DFT results

Task: estimate the harmonic transition-state theory on RPBE//rev-vdW-DF2 result for ligand dissociation on Al/Co-terminated CoAl(110) (*Co(cyclo[CCHCHCHCH])(CO)₂ → *Co(CO)₂ + *cyclo[CCHCHCHCH]) (remark: a ligand is bound by another atom than usual; no saddle, and the path may rise further).
Answer: log10 of the reverse rate constant in s⁻¹ at 300 °C, per site at unit coverages 7.5

Task: estimate the harmonic transition-state theory on r2SCAN+rVV10//rev-vdW-DF2 result for the reaction Ni(CH2CHCH)(Cp)* → Ni(Cp)* + CH2CHCH* on Al-terminated Ni2Al3(10-11) (remark: the same calculation in rev-vdW-DF2 missed its lab check on barriers).
Answer: log10 of the forward rate coefficient in s⁻¹ at 200 °C 11.4, log10 of the forward rate coefficient in s⁻¹ at 300 °C 11.7, log10 of the forward rate coefficient in s⁻¹ at 400 °C 11.8 and log10 of the reverse rate constant in s⁻¹ at 300 °C, per site at unit coverages 1.6

Q: What does r2SCAN+rVV10 with HSE06 band edges give for N_Te in BiSbTe₃ (space group P2/m, monoclinic) (an ordered alloy, on the 2n site with 1 Sb + 2 Bi neighbours at a mean 3.04 Å, with the pure elements as reservoirs) (remark: an unsure finite-size correction; not checked against measurements)?
A: The formation energy (E_F = E_g/2) is 2.30 eV and the equilibrium charge state for a mid-gap Fermi level is -1 e.

Q: What does DD-PBE0 on HSE06 geometries give for the Nᵢ-Si_Ga associate in gallium nitride (charge +1, spin 1/2, about Cs symmetry, nucleus: Ga with 4 N at 1.93 to 1.95 Å, 4.55 Å from the atom with the most spin, mean of 2 alike)?
A: The ⁶⁹Ga nuclear quadrupole coupling eQV_zz/h is -5.54 MHz and the ∫(ρ↑ − ρ↓) dV over the atom's Voronoi cell is 0.002 electrons.